Computed values

- conversion of [WO2(C2HO4)(C2H2O4)(OH)(H2O)] to [WO2(C2HO4)(C2O4)(H2O)]⁻ in water by H⁺ dissociation coupled with H2O elimination, ligand, in any protonation state: oxalate: PBE0-D3(BJ)/SMD//B3LYP-D4 with 12 explicit outer waters (remark: the same calculation in ωB97M-V/SMD missed its lab check; the method's mean absolute error on like measurements is 2.2 log units; a species may have a lower form) pKa (25 °C) -5.9
- dissociation of aqueous [Au(C3H3O4)(H2O)] into H⁺ and [Au(C3H3O4)(OH)]⁻, ligand, in any protonation state: malonate: PBE0-D3(BJ)/SMD//B3LYP-D4 with 12 explicit outer waters (remark: the same calculation in ωB97M-V/SMD missed its lab check; the method's mean absolute error on like measurements is 2.2 log units) pKa (25 °C) 4.9
- formation of neutral [Pb(C2H4NO2)(OH)(H2O)] plus H2O and H⁺ from the [Pb(C2H4NO2)(H2O)3]⁺ cation in water, ligand, in any protonation state: glycinate: ωB97M-V/SMD//B3LYP-D4 with no outer waters and a literature proton hydration energy (remark: this method missed its lab check; the method's mean absolute error on like measurements is 4.1 log units) pKa (25 °C) 6.0, standard-state reaction Gibbs free energy (25 °C) 34.0 kJ mol⁻¹
- the aqueous equilibrium [AsO2(H3SiO4)(OH)]⁻ ⇌ [AsO3(H3SiO4)]²⁻ + H⁺, ligand, in any protonation state: silicate: LC-ωPBE-D3(BJ)/SMD//B3LYP-D4 with no outer waters and a literature proton hydration energy (remark: the same calculation in ωB97M-V/SMD missed its lab check; the method's mean absolute error on like measurements is 4.1 log units) pKa (25 °C) 13.5
- formation of neutral [Ba(C2H4NO2)(OH)(H2O)6] plus H2O and H⁺ from the [Ba(C2H4NO2)(H2O)8]⁺ cation in water, ligand, in any protonation state: glycinate: r2SCAN-D4/SMD//B3LYP-D4 with 12 explicit outer waters (remark: the same calculation in ωB97M-V/SMD missed its lab check; the method's mean absolute error on like measurements is 2.6 log units) pKa (25 °C) 12.8
- aqueous-phase dissociation according to [Ce(C2O4)(H2O)7]⁺ ⇄ H⁺ + [Ce(C2O4)(OH)(H2O)4] + 2 H2O, ligand, in any protonation state: oxalate: r2SCAN-D4/SMD//B3LYP-D4 with 12 explicit outer waters (remark: the same calculation in ωB97M-V/SMD missed its lab check; the method's mean absolute error on like measurements is 2.6 log units; Ce's f orbital was held fixed, which can move it by several kJ/mol) pKa (25 °C) 6.6
- dissociation of aqueous [B(C6H5O2)(OH)2] into H⁺ and [B(C6H4O2)(OH)2]⁻, ligand, in any protonation state: catecholate: ωB97M-V/SMD//B3LYP-D4 with 12 explicit outer waters (remark: this method missed its lab check; the method's mean absolute error on like measurements is 1.6 log units) pKa (25 °C) 1.2, standard-state reaction Gibbs free energy (25 °C) 6.9 kJ mol⁻¹
- ionization equilibrium [Y(SO4)(H2O)7]⁺ ⇌ H⁺ + [Y(SO4)(OH)(H2O)6] in aqueous media, ligand, in any protonation state: sulfate: ωB97M-V/C-PCM//B3LYP-D4 with no outer waters and a literature proton hydration energy (remark: the same calculation in ωB97M-V/SMD missed its lab check) pKa (25 °C) 4.7
- aqueous-phase deprotonation [Mn(C2H8N2)(H2O)4]²⁺ → [Mn(C2H8N2)(OH)(H2O)2]⁺ + H⁺ + H2O, ligand, in any protonation state: ethylenediamine: r2SCAN-D4/SMD//B3LYP-D4 with no outer waters and a literature proton hydration energy (remark: the same calculation in ωB97M-V/SMD missed its lab check; the method's mean absolute error on like measurements is 4.0 log units) pKa (25 °C) 11.0
- the aqueous equilibrium [As(C6H4O2)(OH)4]⁻ ⇌ [AsO3(C6H5O2)]²⁻ + H2O + H⁺, ligand, in any protonation state: catecholate: PBE0-D3(BJ)/SMD//B3LYP-D4 with no outer waters and a literature proton hydration energy (remark: the same calculation in ωB97M-V/SMD missed its lab check; the method's mean absolute error on like measurements is 4.1 log units) pKa (25 °C) 13.2
- dissociation of aqueous [Mn(C2H6O7P2)(H2O)4] into H⁺ and [Mn(C2H5O7P2)(H2O)4]⁻, ligand, in any protonation state: 1-hydroxyethane-1,1-diphosphonate: r2SCAN-D4/SMD//B3LYP-D4 with 12 explicit outer waters (remark: the same calculation in ωB97M-V/SMD missed its lab check; the method's mean absolute error on like measurements is 2.6 log units) pKa (25 °C) 4.5
- ionization equilibrium [GeF(H2O)2]⁺ ⇌ H⁺ + [GeF(OH)(H2O)] in aqueous media: r2SCAN-D4/SMD//B3LYP-D4 with 12 explicit outer waters (remark: the same calculation in ωB97M-V/SMD missed its lab check; the method's mean absolute error on like measurements is 2.6 log units) pKa (25 °C) -1.1
- the aqueous equilibrium [Ca(NO3)(H2O)6]⁺ ⇌ [Ca(NO3)(OH)(H2O)5] + H⁺, ligand, in any protonation state: nitrate: ωB97M-V/C-PCM//B3LYP-D4 with no outer waters and a literature proton hydration energy (remark: the same calculation in ωB97M-V/SMD missed its lab check) pKa (25 °C) 15.3
- acid dissociation [Y(C5H7O2)(H2O)6]²⁺ ⇌ [Y(C5H7O2)(OH)(H2O)5]⁺ + H⁺ in water, ligand, in any protonation state: acetylacetonate: PBE0-D3(BJ)/SMD//B3LYP-D4 with no outer waters and a literature proton hydration energy (remark: the same calculation in ωB97M-V/SMD missed its lab check; the method's mean absolute error on like measurements is 4.1 log units) pKa (25 °C) 11.3
- the aqueous equilibrium [Cd(C5H7O2)(H2O)5]⁺ ⇌ [Cd(C5H7O2)(OH)(H2O)2] + 2 H2O + H⁺, ligand, in any protonation state: acetylacetonate: LC-ωPBE-D3(BJ)/SMD//B3LYP-D4 with no outer waters and a literature proton hydration energy (remark: the same calculation in ωB97M-V/SMD missed its lab check; the method's mean absolute error on like measurements is 4.1 log units) pKa (25 °C) 7.7
- conversion of [Pb(C6H5O7)(H2O)2]⁻ into [Pb(C6H4O7)(H2O)]²⁻ + H2O + H⁺ in aqueous solution, ligand, in any protonation state: citrate: LC-ωPBE-D3(BJ)/SMD//B3LYP-D4 with no outer waters and a literature proton hydration energy (remark: the same calculation in ωB97M-V/SMD missed its lab check; the method's mean absolute error on like measurements is 4.1 log units) pKa (25 °C) 11.6